{"compound": "Pt_Ta substitutional defect in amorphous TaC", "system": "site-averaged", "method": "r²SCAN", "remark": "not checked against measurements; a learned potential made the glass; other atoms move most in some hops; some hops don't start from their lowest state; only 2 sites gave a value; sites were chosen for an easy hop of the host's atom", "vacancy-hop activation energy relative to Ta self-diffusion (migration barrier difference minus binding energy) [eV]": -1.11}
{"compound": "P on Ta's site in amorphous Ta4N", "system": "mean over sites", "method": "RPBE on r2SCAN geometries", "remark": "not checked against measurements; a learned potential made the glass; some hops differ from the host atom's; some hops don't start from their lowest state; some hops end in hardly any well; sites were chosen for an easy hop of the host's atom", "vacancy-hop activation energy relative to Ta self-diffusion (migration barrier difference minus binding energy) [eV]": 1.25}